Relaxed structures from a DFT study of the reaction Si-H* + Al2Me6 → Si-Al2Me5* + CH4 (ligand exchange on a hydrogen-ended surface) on Si(100)-(2×1), with one H on each dimer atom

They can include metastable forms, forms that only their symmetry keeps from distorting, and reference structures, such as a clean host or a free molecule. Many lattices were held, and may come from another functional. Learned potentials proposed many of the starting structures, and made any amorphous part.

A slab (2 Al, 5 C, 38 H and 56 Si atoms), relaxed in r2SCAN+rVV10 with the first 32 atoms held:
101
Lattice="10.8715 0 0 0 10.8715 0 0 0 30" pbc="T T F"
H 0.806 0.806 6.006
H 6.239 0.804 6
H 1.912 1.912 6.006
H 7.35 1.914 6
H 3.524 3.524 6.006
H 8.957 3.522 6
H 4.63 4.63 6.006
H 10.068 4.632 6
H 0.804 6.239 6
H 6.242 6.242 6.006
H 7.348 7.348 6.006
H 1.914 7.35 6
H 3.522 8.957 6
H 8.959 8.959 6.006
H 4.632 10.068 6
H 10.066 10.066 6.006
Si 0 0 6.928
Si 5.436 0 6.928
Si 2.718 2.718 6.928
Si 8.154 2.718 6.928
Si 0 5.436 6.928
Si 5.436 5.436 6.928
Si 2.718 8.154 6.928
Si 8.154 8.154 6.928
Si 4.077 1.359 8.287
Si 9.513 1.359 8.287
Si 1.359 4.077 8.287
Si 6.795 4.077 8.287
Si 4.077 6.795 8.287
Si 9.513 6.795 8.287
Si 1.359 9.513 8.287
Si 6.795 9.513 8.287
Si 8.131 0.023 9.643
Si 5.463 2.692 9.64
Si 10.849 2.741 9.644
Si 8.178 5.41 9.642
Si 2.696 5.459 9.642
Si 0.023 8.133 9.641
Si 5.412 8.177 9.644
Si 2.741 10.848 9.643
Si 1.357 1.357 10.917
Si 4.081 4.074 10.909
Si 6.796 6.792 10.913
Si 9.512 9.513 10.917
Si 6.797 1.358 11.085
Si 9.51 4.075 11.087
Si 1.359 6.798 11.079
Si 4.077 9.514 11.086
Si 10.864 0.005 12.236
Si 2.726 2.714 12.221
Si 5.436 5.433 12.226
Si 8.152 8.153 12.226
Si 8.157 2.71 12.493
Si 10.869 5.444 12.477
Si 2.711 8.158 12.484
Si 5.444 10.866 12.487
Si 9.577 1.263 13.743
Si 4.003 1.431 13.721
Si 1.44 4.006 13.697
Si 6.717 4.151 13.723
Si 4.154 6.721 13.713
Si 9.435 6.88 13.722
Si 6.897 9.444 13.723
Si 1.269 9.592 13.726
Si 2.209 0.507 14.934
Si 0.52 2.218 14.912
Si 4.913 3.236 14.93
Si 3.216 4.938 14.927
Si 7.645 5.944 14.932
Si 5.947 7.649 14.922
Si 10.337 8.684 14.947
Si 8.623 10.391 15.034
H 2.571 0.141 16.336
H 0.206 2.631 16.311
H 5.265 2.875 16.337
H 2.836 5.308 16.323
H 8.017 5.57 16.332
H 5.57 7.995 16.325
H 10.754 8.266 16.321
H 5.19 0.206 16.672
H 7.337 2.324 16.969
H 9.09 2.459 16.951
Al 7.698 0.131 17.242
C 8.245 2.144 17.566
C 5.776 10.822 17.562
H 5.484 9.806 17.846
H 0.563 0.941 18.199
H 9.767 9.556 18.231
H 5.441 0.622 18.363
H 8.111 2.902 18.354
H 8.077 9.103 18.397
C 8.811 9.886 18.644
C 0.128 1.345 19.12
Al 9.074 1.068 19.214
H 0.394 2.408 19.158
H 8.869 9.771 19.738
H 0.644 0.862 19.958
H 6.94 1.187 20.669
C 8.001 1.423 20.807
H 8.055 2.476 21.106
H 8.346 0.84 21.669

A slab (2 Al, 5 C, 38 H and 56 Si atoms), relaxed in r2SCAN+rVV10 with the first 32 atoms held:
101
Lattice="10.8715 0 0 0 10.8715 0 0 0 30" pbc="T T F"
H 0.806 0.806 6.006
H 6.239 0.804 6
H 1.912 1.912 6.006
H 7.35 1.914 6
H 3.524 3.524 6.006
H 8.957 3.522 6
H 4.63 4.63 6.006
H 10.068 4.632 6
H 0.804 6.239 6
H 6.242 6.242 6.006
H 7.348 7.348 6.006
H 1.914 7.35 6
H 3.522 8.957 6
H 8.959 8.959 6.006
H 4.632 10.068 6
H 10.066 10.066 6.006
Si 0 0 6.928
Si 5.436 0 6.928
Si 2.718 2.718 6.928
Si 8.154 2.718 6.928
Si 0 5.436 6.928
Si 5.436 5.436 6.928
Si 2.718 8.154 6.928
Si 8.154 8.154 6.928
Si 4.077 1.359 8.287
Si 9.513 1.359 8.287
Si 1.359 4.077 8.287
Si 6.795 4.077 8.287
Si 4.077 6.795 8.287
Si 9.513 6.795 8.287
Si 1.359 9.513 8.287
Si 6.795 9.513 8.287
Si 8.13 0.026 9.643
Si 5.461 2.694 9.643
Si 10.849 2.74 9.641
Si 8.179 5.407 9.642
Si 2.695 5.459 9.642
Si 0.021 8.134 9.642
Si 5.415 8.176 9.64
Si 2.742 10.849 9.644
Si 1.356 1.36 10.917
Si 4.077 4.075 10.915
Si 6.797 6.791 10.909
Si 9.512 9.517 10.917
Si 6.798 1.363 11.088
Si 9.51 4.065 11.085
Si 1.357 6.796 11.077
Si 4.086 9.516 11.08
Si 10.863 0.011 12.237
Si 2.718 2.716 12.23
Si 5.439 5.433 12.225
Si 8.151 8.153 12.22
Si 5.447 -0.001 12.49
Si 8.156 2.709 12.504
Si 10.868 5.431 12.472
Si 2.721 8.159 12.468
Si 4.004 1.437 13.724
Si 1.429 4 13.714
Si 6.721 4.161 13.731
Si 4.15 6.723 13.704
Si 9.435 6.869 13.702
Si 6.898 9.44 13.723
Si 1.29 9.595 13.703
Si 9.577 1.259 13.761
Si 2.211 0.507 14.935
Si 0.507 2.212 14.941
Si 4.912 3.247 14.93
Si 3.212 4.944 14.924
Si 7.646 5.963 14.934
Si 5.935 7.656 14.916
Si 10.371 8.66 14.897
Si 8.654 10.351 15.021
H 2.583 0.124 16.333
H 0.156 2.6 16.342
H 5.253 2.895 16.339
H 2.84 5.321 16.321
H 8.03 5.616 16.33
H 5.539 8.028 16.31
H 10.791 8.259 16.277
H 8.139 3.044 16.78
H 6.122 0.914 16.893
Al 8.24 10.243 17.438
H 10.394 0.003 17.738
H 5.997 10.226 17.706
C 6.417 0.368 17.792
H 7.604 7.753 17.769
C 7.973 3.2 17.854
H 7.046 3.778 17.947
H 8.783 3.849 18.208
H 9.242 8.051 18.337
C 8.236 8.481 18.286
C 9.722 0.428 18.501
H 5.813 0.77 18.621
H 10.131 1.446 18.585
Al 7.904 1.515 18.827
H 7.863 8.559 19.315
H 9.938 10.774 19.435
C 7.64 1.351 20.754
H 7.554 0.308 21.078
H 6.733 1.867 21.09
H 8.472 1.79 21.315
